First-principles data

We ran r²SCAN on HSE06 geometries on Si_Ga-Mn_Ga in wurtzite GaN (No. 186) (charge +1, spin 2, about Cs symmetry, nucleus: Ga with 4 N at 1.94 to 1.96 Å, 3.16 Å from the atom with the most spin, mean of 2 alike) (remark: the isotropic part lacks core polarization; in a test radical the isotropic part was over 25% off the all-electron value) and found that its gallium-69 contact hyperfine constant is 17.3 MHz and its b(⁶⁹Ga) (axial hf term, A∥ = a + 2b) is 0.93 MHz.

We ran r²SCAN+rVV10 on the removal of one surface atom as GaF(g) on F adsorbed on clean GaAs(110), coverage 17.7 nm⁻² (1.35 nm² slab cell) (remark: not checked against measurements; a rebuilt layer, which a real surface needn't reach; an upper bound) and found that its minimum removal energy over the sites sampled, any ligands coming from the surface is 4.37 eV.

When antipolar orthorhombic (Pbca) Hf0.5Zr0.5O2 with N on 3.12% of the anion sites and compensating vacancies on 1.56% of the O sites (clamped to the polar phase's (111) plane at -2% biaxial strain, in its own lowest orientation, one quasi-random Hf16Zr16O61N2 cell) is calculated with r2SCAN (remark: not checked against measurements), the total energy difference with respect to the Pca2_1 ferroelectric film is -12.7 meV per formula unit.

When (01-11) cleavage of trigonal SiO2 (No. 152) (α-quartz form, split where the interplanar distance is 0.94 Å, O atoms topmost on each fracture face) is calculated with r2SCAN (remark: the indices depend on the axes' setting, which may be turned 180° about c from the usual one), the unrelaxed separation energy at an opening displacement of 0.15 Å is 0.255 J/m2, the unrelaxed separation energy at an opening displacement of 0.3 Å is 0.815 J/m2, the unrelaxed separation energy at an opening displacement of 0.45 Å is 1.482 J/m2, the unrelaxed separation energy at an opening displacement of 0.6 Å is 2.154 J/m2, the unrelaxed separation energy at an opening displacement of 0.8 Å is 2.976 J/m2 and the unrelaxed separation energy at an opening displacement of 1.05 Å is 3.834 J/m2.

When Sb migration by the interstitial mechanism in cubic Y2O3 (Ia-3) (path: the lowest for long-range travel, charge -1) is calculated with r2SCAN (remark: a rival form or path lies close; it may have changed its form; not checked against measurements), the migration energy at +2% biaxial strain in the (001) plane for the most favorable orientation is 1.539 eV.

When a gain peak (mostly the Si-H stretch of SiH bonded to three Si) in the infrared difference spectrum (after less before, reacting groups only, field normal to the surface, 20 cm-1 line width) of the step Ge2H6(g) → GeH3* + GeH3* (at two bonded surface atoms (bare Si and bare Ge)) on Si(110) surface with all other sites capped by H (1.3 nm² per periodic cell) is calculated with r²SCAN+rVV10 (remark: the product may have lower forms), the vibrational frequency in the harmonic approximation is 2179 cm^-1.

When V_O-V_Ge in alpha-quartz GeO2 (No. 152) (charge +1, spin 1/2, about C1 symmetry, nucleus: O with 2 Ge at 1.74 to 1.75 Å, 2.87 Å from the atom with the most spin) is calculated with HSE06, the a_iso(¹⁷O) is -11.1 MHz, the ¹⁷O anisotropic HFCC A_aniso (A∥ = A_iso + 2A_aniso) is -2.66 MHz, the CQ(¹⁷O) is -7.57 MHz, the asymmetry parameter η is 0.60, the net spin within the atom's Voronoi cell is 0.015 electrons and the site-projected net spin of s character (PAW sphere) is 0.001 electrons.

We ran rev-vdW-DF2 on the band of the antisymmetric C-H stretch of CH3 bonded to Al (2 modes per cell) at the reacting site before the step AlMe2* → AlMe* + Me* (earlier: AlMe3 monomer dissociates at its bond to Me) on clean Ru(0001) surface (1.0 nm² per periodic cell) (remark: one Me had left the Al atom beforehand, which the equation doesn't show; other bonds also changed, which the equation doesn't show) and found that its avg. bond length (stretching bonds) is 1.103 angstrom.

When an orthorhombic (Pca2_1) Hf0.5Zr0.5O2(001) ferroelectric capacitor with Ti-terminated TiN(111) electrodes at zero bias (8 cation planes thick, ordered alloy, rock-salt TiN strained to fit the film, abrupt single-domain model, polarization counted from cubic fluorite, with 1/2 O added for each outermost cation at its top interface, at the top electrode) is calculated with LDA on r²SCAN+rVV10 geometries (remark: the same calculation in r2SCAN+rVV10 missed its lab check; electrons in the film probably pin an interface's barrier; includes any change in the interface's bonding), the switching-induced shift of the electron injection barrier (P away from minus toward the electrode) is 0.23 eV.

When an O atom (bonded to 2 Ga; 3.00 Å from the defect) at interstitial H (charge +1; as a hydroxyl; nearest metals Ga at 2.4 Å, Ga at 2.5 Å, Ga at 2.7 Å, Ga at 3.0 Å and Ga at 3.5 Å) in Ga2O3 in the amorphous state is calculated with r2SCAN (remark: not checked against measurements; a learned potential made the glass; includes a lasting rearrangement of the glass; without the cell's charged background, about 0.2 eV higher per unit of positive charge; with the core hole its sign may differ), the initial-state contribution to the O 1s binding energy shift from the average over O atoms in the defect-free film is -1.07 eV and the O 1s binding energy shift without final-state effects, relative to the same atom in the absence of the defect is 0.03 eV.

We ran r²SCAN with a full core hole on an O atom (neighbours Zn at 1.88 Å (which has 4 O), Zn at 1.91 Å (3 O), Zn at 1.93 Å (4 O)) in Ga-Zn-O in the amorphous phase (Ga:Zn at. ratio 1:2) (defect-free, melt-quenched sample 4, broadened by 1 eV, energy scale aligned to the experimental peak of ZnO) (remark: such values missed their lab check; a learned potential made the glass) and found that its rising-edge energy at 0.25 Mb in the O K-edge absorption spectrum is 531.76 eV, its spectral centroid Ec of the oxygen K-edge absorption in the range 528 to 548 eV is 538.46 eV, its oxygen K-edge absorption peak energy (1st of 3 peaks) is 534.0 eV, its O K-edge absorption peak energy (2nd of 3 peaks) is 541.9 eV and its hν at O K-edge XAS peak 3 of 3 is 544.1 eV.

When Sr:Hf0.5Zr0.5O2 in the antipolar Pbca phase, 3.12 cation% Sr, with compensating V_O on 1.56% of O sites (εxx = εyy = -2% referred to the polar phase's (111) plane, this phase's own lowest-energy orientation, one SQS realization, Zr16Hf15SrO63) is calculated with r²SCAN+rVV10, the average QTAIM atomic charge of Sr is 1.59 e, the average QTAIM atomic charge of Hf is 2.72 e, the average QTAIM atomic charge of Zr is 2.68 e and the average QTAIM atomic charge of O is -1.35 e.

When cubic CoAl (No. 221) (sheared along [-1-11] on (123), cell otherwise free to relax) is calculated with RPBE, the true shear stress τ at γ = 42% is 11.0 GPa.

When a near-interface Si vacancy, ZrO2/SiO2 on (001) Si (interface 1: upper (001) face of Si next to SiO2, distance into Si: 1.7 Å, site coordination: 4 Si) is calculated with r2SCAN (remark: one site in one model; a nearby site is lower; a lower state of another sort isn't counted; includes a wider rearrangement of the stack; not converged with the cell's size; the same calculation in HSE06 missed its lab check), the defect effective U parameter centered on charge state -1 is 1.03 eV.

We ran a collision-limit estimate on CCSD(T)//PBE0-D3(BJ) on the gas-phase reaction Zr(tBu)(OMe)3 → Zr(OMe)3 + tBu (remark: not checked against measurements) and found that its log10 of an upper bound on the high-pressure rate constant in s⁻¹ at 400 °C is 0.4.

We ran HSE06 on Pd on Sn's site in rutile SnO2 (P42/mnm) (in its lowest form at each charge) (remark: not checked against measurements) and found that its relaxation volume (charge state +1, electron reservoir at the VBM) is -4.4 Å3 and its defect relaxation volume in charge state +1 at EF = E_CBM is 4.4 Å3.

When a vacancy of In beside an adatom of H in free-standing monolayer InSe is calculated with r²SCAN+rVV10 (remark: such values missed their lab check), the acceptor ionization energy (−1/0) is 2.12 eV, the (−1/0) thermodynamic transition level below the conduction band edge is -0.04 eV, the (0/-1) charge transition level relative to the vacuum level is -4.15 eV, the (−2/−1) thermodynamic transition level above the valence band edge is 2.38 eV, the (−2/−1) thermodynamic transition level below the conduction band edge is -0.31 eV and the (-1/-2) charge transition level relative to the vacuum level is -3.89 eV.

When an orthorhombic (Pca2_1) Hf0.5Zr0.5O2(001) ferroelectric capacitor with O-terminated RuO2(100) electrodes at zero bias (8 cation planes thick, ordered alloy, rutile RuO2 strained to fit the film, abrupt single-domain model, polarization counted from cubic fluorite, with 1/2 N added for each outermost cation at its top interface, polarized toward the top interface, at the interface that the polarization points away from) is calculated with r²SCAN+rVV10 (remark: not checked against measurements), the Hf(film)–Ru(electrode) contacts per unit interface area is 6.3 per nm², the d_min(Hf_film–Ru_electrode) is 3.08 angstrom and the average contact length d_avg from hafnium in the film to ruthenium in the electrode is 3.24 angstrom.

We ran RPBE//r²SCAN+rVV10 on the reaction Sr* + 2 F* + 2 iPrOH(g) → Sr vacancy + Sr(OiPr)2(g) + 2 HF(g) at a top Sr atom (originally bonded to 7 F) on SrF2(111) (1.29 nm² slab cell) (remark: r2SCAN+rVV10 missed its lab check on which materials etch) and found that its overall reaction energy per removed atom is 6.52 eV.

When As substituting for Si at the metastable form of the coincidence interface of tetragonal MoSi2(110) with O-terminated α-quartz SiO2(0001) (substituting on the most open Si site, one solute atom per 1.59 nm², matched at 9:7 surface cells, rotated by 19°, SiO2 strained by 4.4% and 4%) is calculated with r2SCAN (remark: not checked against measurements; an idealized interface, with no sites tried inside the SiO2; the partner has distorted; the clean interface may be only metastable; may not be fully relaxed; the host has moments that may be an artifact), the impurity segregation energy with respect to a substitutional lattice site in bulk MoSi2 (negative if bound) is -0.98 eV.

We ran HSE06 on Mg on Hf's site next to a vacancy of O in monoclinic HfO2 (P21/c) (on the O site with 3 Hf neighbours at a mean 2.08 Å, net spin 0 μB at charge 0 and 1 μB at charge -1, in a metastable form at charge 0) (remark: such barriers missed their lab check, and real ones can be far lower) and found that its activation barrier for capture of an electron at charge 0, Marcus model is 0.00 eV.

We ran r2SCAN on GB diffusion of Ge in the Σ5 (210)[001] symmetric tilt GB of fcc Rh (remark: this method missed its lab check) and found that its sum of migration energy along [001] and any defect formation energy is 1.67 eV.

When N_O-F_O in alpha-Al2O3 (charge -1, spin 1/2, about C1 symmetry, nucleus: Al with 5 O at 1.87 to 2.11 Å, with the most spin) is calculated with DD-PBE0 on HSE06 geometries (remark: this charge is never the stable one), the ²⁷Al quadrupolar coupling constant is -9.58 MHz and the net spin within the atom's Voronoi cell is 0.435 electrons.

We ran r²SCAN+rVV10 on the etch reaction 1/2 Cu2O(s) + H(Me2amd)(g) → Cu(Me2amd)(g) + 0.5 H2O(g) (Me2amd = N,N'-dimethylacetamidinate) of bulk Cu2O (Pn-3m) and found that its overall reaction energy per removed atom is 2.87 eV.